Calculated properties

- Zr2Ru3In [#123], on the lattice of Ta2Ru3In: r²SCAN ρλ figure of merit for c-axis transport 13.84 10⁻¹⁶ Ω m²
- Sr3Li2Mg2P4 [P-3m1]: r²SCAN formation energy per atom -1.16 eV/atom
- cubic perovskite BaMoO3 [#221], +1.2% biaxial strain in the (001) plane: PBEsol+U frequency of the lowest Γ-point optical mode (negative values denote imaginary frequencies) 131.1 cm^-1
- Be2CuGaSe4 [#121]: GGA-PBEsol orientationally averaged effective hole mass (harmonic average) 0.340 m0, arithmetic mean of the Voigt and Reuss shear moduli 40.09 GPa, VRH Young's modulus 102.2 GPa, C11 111.1 GPa, C12 56.49 GPa
- Zn2PbSeS3 [#8]: HSE atomic volume 24.3 Å3/atom
- rock-salt zirconium carbide [#225]: DFT-LDA average DOS within approximately ±0.2 eV of the Fermi level 0.156 states/eV per atom, mean Fermi speed 5.567 10⁵ m/s
- BaSrCu4 [#71]: r²SCAN average DOS within approximately ±0.2 eV of the Fermi level 0.392 states/eV per atom
- TaNbWC3 [#42]: HSE average DOS within approximately ±0.4 eV of the Fermi level 0.323 states/eV per atom